Simulation summary

When Au2GaS3 (space group Cc) is calculated with PBEsol, the ΔHf is -0.19 eV/atom.
We ran HSE06 on HgSe (space group I4/mmm) (remark: doubtful: it includes the strain energy of another functional's geometry) and found that its ΔHf is 0.02 eV/atom. As measured, HgSe (sphalerite, F-43m) has a formation enthalpy of -58.6 kJ/mol, or -0.304 eV/atom.
When TiRuFeGe (space group F-43m, cubic) is calculated with PBEsol, the ΔHf is -0.61 eV/atom.
We ran AM05 on WSi4C5 (space group P3m1, trigonal) (remark: doubtful: it includes the strain energy of another functional's geometry) and found that its ΔHf is 0.01 eV/atom.
We ran r2SCAN on Cs3SO4Br (space group P-43m, cubic) and found that its ΔHf is -1.89 eV/atom.
We ran r²SCAN+rVV10 on Al2B5N4As3 (space group R3m) and found that its ΔHf is -0.31 eV/atom.
We ran rev-vdW-DF2 on Re3S3Se2Te (space group Cm) and found that its ΔHf is -0.25 eV/atom.
When ordered AgAlSTe0.5Se0.5 (space group P1, triclinic) (P1-ordered, unlike-pair fraction 50%) is calculated with PET-OMat-S (machine-learned potential), the ΔHf is -0.46 eV/atom.
We ran PBEsol on Ta2Ge (space group I4/mmm, tetragonal) and found that its ΔHf is -0.21 eV/atom.
We ran HSE06+D3(BJ) on C2ZnN2Se2 (space group P2_1/c, monoclinic) and found that its ΔHf is 0.28 eV/atom.
We ran PBEsol+D3(BJ) on Ga3PAsSb (space group P3m1, trigonal) and found that its ΔHf is -0.18 eV/atom.
We ran BEEF-vdW on LaLuAg2O6 (space group R32) and found that its ΔHf is -1.65 eV/atom.
When AgIn6Sb (space group P4/mmm, tetragonal) is calculated with PBEsol, the ΔHf is 0.04 eV/atom.
When HgGaAlSe3Te (space group P1, triclinic) is calculated with PBEsol, the ΔHf is -0.50 eV/atom.
We ran PET-OMat-S (machine-learned potential) on Cr2C (space group Pnnm, orthorhombic) and found that its ΔHf is -0.15 eV/atom.
We ran optB88-vdW on ordered Cs1.5Rb0.5O (space group P-4m2, tetragonal) and found that its ΔHf is -1.19 eV/atom.
When AgAl2S3I (space group Cm) is calculated with HSE06, the ΔHf is -0.95 eV/atom.
We ran PBEsol on ZrScCu (space group P4/nmm, tetragonal) and found that its ΔHf is -0.12 eV/atom.
We ran MACE-MPA-0+D3(BJ) (machine-learned potential) on ordered Al0.25Ga0.75Te0.25Se0.25S0.5 (space group P1, triclinic) (P1-ordered, unlike-pair fraction 50%) and found that its ΔHf is -0.60 eV/atom.
We ran PBEsol on SrBF5 (space group Pmn2_1, orthorhombic) and found that its ΔHf is -3.37 eV/atom.
When MgGeO3 (space group R3, rhombohedral) (R3-ordered, unlike-pair fraction 88%) is calculated with r2SCAN, the ΔHf is -2.32 eV/atom. Measurements on MgGeO3 (phase not stated) find a formation enthalpy of -1208.3 kJ/mol (298 K).
When InC4O2F2 (space group P-1) is calculated with rMS-RPBEl (remark: doubtful: it includes the strain energy of another functional's geometry), the ΔHf is -0.70 eV/atom.
When Fe3PtPdNi7 (space group Pmmm) is calculated with r2SCAN (remark: doubtful: it includes the strain energy of another functional's geometry), the ΔHf is -0.11 eV/atom.
When ScTiNi (space group P-62m) is calculated with r2SCAN, the ΔHf is -0.34 eV/atom.